DFT results

compound; space group; theory; strongest infrared line [cm-1]; strongest infrared line's intensity [km/mol]; total infrared intensity [km/mol]; highest polar longitudinal frequency [cm-1]
Cu2WTe4; I-42m, tetragonal; r2SCAN+rVV10 and r2SCAN; 239; 106; 145; 247
KSb4F13; I-4, tetragonal; DFT-r2SCAN; 458; 1324; 5113; 583
Zn3BeTe4; I-42m, tetragonal; r2SCAN+rVV10 and r2SCAN; 421; 598; 1601; 448
Ba2Zn2Sb2O; P63/mmc, hexagonal; r2SCAN+rVV10 and r2SCAN; 459; 1463; 3446; 517
Er2O2Se; P-3m1; DFT-r2SCAN; 364; 1869; 3367; 567
Gd2SCl4; C2/c, monoclinic; r2SCAN and HSE06; 218; 489; 1933; 326
Ba3Ga4O9; P-1, triclinic; DFT-r2SCAN; 624; 825; 8665; 760
RuAsTe; P21/c, monoclinic; DFT-r2SCAN; 249; 425; 1438; 317
orthorhombic BaCu2S2; -; DFT-r2SCAN; 204; 392; 1213; 278
AgIrF7; Pnma, orthorhombic; PBEsol+U; 367; 1128; 4008; 707
MgSn(SO4)2; C2/m, monoclinic; DFT-r2SCAN; 1035; 2594; 9045; 1289
Mg2NbVO6; R3, rhombohedral; r2SCAN+U and HSE06; 205; 2474; 12282; 808